| formula | case | theory | transverse strain in the plane [%] |
|---|---|---|---|
| Ga4TeSeS2 | sheet, -0.75% uniaxial strain along a shortest lattice vector | PBEsol | 0.183 |
| Sb4SSeTe4 | 2D sheet, +2% uniaxial strain along a shortest lattice vector | r2SCAN | -1.279 |